RuB2 in Pmmn, +1% biaxial strain in the (100) plane, other dimensions held by PBEsol => electronic density of states near the Fermi level (within about 0.2 eV) 0.209 states/eV per atom, E(ε) − E(0) 4.298 meV per atom, mean biaxial stress (tension positive) 7.684 GPa
intermetallic Sc3HfCu2 in P4/mmm, tetragonal by PBEsol => bulk modulus K 91 GPa
Cr4SeS7 in Cm, monoclinic by LDA (remark: doubtful: it includes the strain energy of another functional's geometry) => formation enthalpy -0.83 eV per atom
In4P3Sb in Pmm2, orthorhombic by PET-MAD-S 1.6 (machine-learned potential) => mean atomic volume 27.8 A^3/atom
intermetallic Zr2CuSn in P4/mmm, tetragonal, on the lattice of Ti2CuSn by LDA => electronic density of states near the Fermi level (within about 0.2 eV) 0.817 states/eV per atom
intermetallic AgCuZn2 in Pmm2, orthorhombic by PBEsol => min. optical phonon freq. at Γ (imag. as negative) 76.89 cm-1, electron-phonon interaction constant lambda 0.345, 300 K electron mean free path 16.04 nm
Sr2AuSb in Amm2 by r²SCAN => volumetric mass density 6.366 g/cm^3, average nearest-neighbor distance 3.213 angstrom, unit-cell parameter a 4.759 angstrom, length of lattice vector b 4.488 angstrom, c 12.07 angstrom, shortest distance between gold and a neighbouring atom 3.127 angstrom
intermetallic CoAl2 in P-62m, hexagonal by HSE06 => electronic density of states near the Fermi level (within about 0.2 eV) 0.236 states/eV per atom
intermetallic BaScHg2Al2 in P-3m1, trigonal by PBEsol => bulk modulus K 58 GPa
Al3GaGeSb2Te in Cm, monoclinic by r2SCAN+D3(BJ) => mean atomic volume 27.6 A^3/atom
2H-tungsten disulphide, -4.5% uniaxial strain along [1-100], other dimensions held by HSE06+D3(BJ) => calculated Eg (direct) 2.610 eV; vs observed: unstrained WS2 (P63/mmc): smallest direct gap 2.0 eV (300 K, A exciton transition energy, exciton binding not added)
Ba2PbSnSe3S in Pm by optPBE-vdW (remark: doubtful) => directional harmonic mean hole mass ⟨1/mh*⟩⁻¹ 0.449 m_0
InAlP2 in I-42d, -1.5% biaxial strain in the (001) plane by GFN1-xTB (tight binding) (remark: without LO-TO splitting) => highest phonon wavenumber at q = 0 (without LO–TO splitting) 417 cm-1
Zr3Sn in Cmcm by r²SCAN => calculated band gap 0.00 eV; vs observed: Zr3Sn (A15, Pm-3n): band gap 0 eV (a metal, no gap)
Al2BPAs2 in P3m1 by PET-MAD-S 1.6 (machine-learned potential) => mean atomic volume 19.1 A^3/atom
H5NI2 in Imm2, orthorhombic by PET-MAD-S 1.6+D3(BJ) (machine-learned potential) => formation enthalpy -0.43 eV per atom
ScPt8 in I4/mmm by r²SCAN => volumetric mass density 19.13 g/cm^3, average nearest-neighbor distance 2.774 angstrom, unit-cell parameter a 8.394 angstrom, c 3.956 angstrom, average distance from the Sc site to its 12 nearest neighbors 2.781 angstrom
ZnHgSn2As4 (zinc mercury tin arsenide) in I-4, tetragonal by LDA => formation enthalpy -0.07 eV per atom
rock salt chromium mononitride by BEEF-vdW => magnetization M 1.36 μ_B/atom
HgGa2Se2 (mercury gallium selenide) in R-3m, rhombohedral by HSE06 (remark: doubtful: it relaxed to a cell whose proportions differ from the given one's by over 8%) => average electron effective mass 0.18 m_0
Al4C2SSe in I-4, +5.4% shear strain between [100] and [001] by r²SCAN => min. optical phonon freq. at Γ (imag. as negative) 173.0 cm-1, relative permittivity εr (electronic contribution, averaged over directions) 6.351, polarization-averaged long-wavelength refractive index 2.520
Sn2TiSe6 (tin titanium selenide) in R-3, rhombohedral by rVV10 (remark: doubtful: it relaxed to a cell whose proportions differ from the given one's by over 8%) => electronic density of states near the Fermi level (within about 0.2 eV) 0.521 states/eV per atom, Hill shear modulus 11.84 GPa, VRH-averaged elastic modulus E 32.21 GPa, elastic stiffness c11 84.81 GPa, elastic stiffness c12 31.14 GPa, elastic stiffness c13 26.22 GPa
Sc6Al2CN in Fm-3m, +2.4% uniaxial strain along [111] by r²SCAN => resistivity ρ at 300 K 22.8 micro-ohm cm
SrCaMgPBi in Cmc2_1, orthorhombic by r²SCAN => mean atomic volume 29.4 A^3/atom